At the r2SCAN meta-GGA level, TiZr$_2$HfN$_4$ (P3m1) shows a density of states within about 0.2 eV of the Fermi level of 0.284 states/eV per atom.
At the DFT-LDA level, a (100) slab of Cd$_4$MgSe$_5$ (I$\bar{4}$) (19.1 Å thick film) shows an electron affinity of 5.3 eV.
According to r2SCAN meta-GGA, the (110) surface of V2AuS4 (Imm2) (9.2 Å film) has a work function of 4.8 eV.
According to DFT (PBEsol), a neutral S-site vacancy (6-fold site) in a sheet of Bi$_2$CaS$_4$ (supercell of 28 atoms) has a calculated widest gap near the Fermi level of 0.667 eV and a calculated gap between filled and empty levels of 0.043 eV.
According to HSE12s, a (100) slab of B19 AuTi martensite (4.6 Å thick film) (remark: doubtful: the cells may be in different spin or electronic states, so their differences needn't come from the stated change) has a density of states within about 0.2 eV of the Fermi level of 0.554 states/eV per atom, a spin polarisation near the Fermi level of 28.52 % and a largest spin moment on one atom of 1.542 μB.
According to HSE06 hybrid DFT, a (10$\bar{1}$1) slab of Sn$_4$AuPt$_2$ (R$\bar{3}$m) (11.3 Å thick film) has a density of states within about 0.2 eV of the Fermi level of 0.266 states/eV per atom.
According to HSE06 hybrid DFT, Al$_3$CuNi$_4$ (P4/mmm) (remark: doubtful: it includes the strain energy of another functional's geometry) has a formation energy of -0.5 eV per atom.
At the GAM level, a (001) slab of LiKO (Cmce) (12.8 Å thick film) (remark: doubtful: it includes the strain energy of another functional's geometry) shows a surface energy of 0.8 J/m².
According to DFT (PBEsol), the (11-20) surface of RuCo2Ni (R3m) (7.6 Å film) has a mean distance to the nearest neighbour of 2.370 Å, a distance between the film's outermost nuclei of 6.251 Å and a shortest distance between two atoms of 2.312 Å.
According to r2SCAN meta-GGA, a (100) slab of CuAsSe (Pnma) (5.8 Å thick film) has a density of states within about 0.2 eV of the Fermi level of 0.092 states/eV per atom.
According to HSE06 hybrid DFT, Al$_2$InBAs$_4$ (R3m) has a calculated smallest direct gap of 0.157 eV.
At the TASK level, a sheet of Bi2Sb2STe5 (P2/m) (2 layers) shows an electron affinity of 4.0 eV.
At the HISS level, CoCr$_3$Te$_4$Br$_4$ (P1) (remark: doubtful) shows a mean electron effective mass of 0.63 electron masses.
According to r2SCAN meta-GGA, the (10-11) surface of VCu2 (P6/mmm) (10.0 Å film) has a distance between the film's outermost nuclei of 8.552 Å.
According to DFT-LDA, a 2D form of As$_5$P (Aem2) (number of layers: 2) has a cleavage energy of 0.5 J/m².
At the HSE06 hybrid DFT level, the (10-10) surface of CoPd (P-3m1) (6.8 Å film) shows a calculated band gap of 0.0 eV. Experiment gives bulk Pd0.5Co0.5 (alloy) a band gap of 0 eV (metallic, no gap).
At the optB86b-vdW level, a (001) slab of yttrium disulfide (P2$_1$/c) (3.9 Å thick film) (remark: doubtful: it includes the strain energy of another functional's geometry) shows a surface energy of 0.7 J/m².
According to DFT (PBEsol), ZrLu$_2$O$_5$ (Cmcm) has a lowest optical phonon at the zone centre (negative if imaginary) of 81.37 cm⁻¹.
According to MACE-MPA-0 (machine-learned potential), MnCo3 (I4/mmm) (remark: without LO-TO splitting) has a highest zone-center phonon frequency of 212 cm⁻¹.
At the HSE06 hybrid DFT level, a neutral Ca-site vacancy (8-fold site) in Sn$_3$IrCa$_3$ (P$\bar{1}$) (28-atom host supercell, chemical potentials taken from the elemental phases) (remark: doubtful: it includes the strain energy of another functional's geometry) shows a formation energy of 2.9 eV.
At the r2SCAN meta-GGA level, a substitutional Se impurity at the P site (site 2 of 2) in RbP$_2$H$_3$O$_6$ (P$\bar{1}$) (substituted fraction x = 1/4) (remark: doubtful) shows a substitution energy of 5.9 eV.
At the r2SCAN meta-GGA level, a substitutional Ge impurity at the Ga site in GaAu$_2$Mn (Fm$\bar{3}$m) (substituted fraction x = 1/8) (remark: doubtful) shows a net spin moment of the cell of 34 μB.
According to optPBE-vdW, Cu$_8$Au$_3$ (C2/m) (remark: doubtful: it includes the strain energy of another functional's geometry) has a formation energy of 0.0 eV per atom.
At the PET-OMat-S (machine-learned potential) level, BaAuSn (Imm2) shows a volume of 30 Å³ per atom.